MgP2O6 (C2/m), on the lattice of MgAs2O6 by DFT (r2SCAN) -> theoretical Eg (direct) 5.394 eV
Nb4Co4Ga2BiSb (I-4) by DFT-LDA (remark: doubtful: it includes the strain energy of another functional's geometry) -> enthalpy of formation -0.39 eV atom⁻¹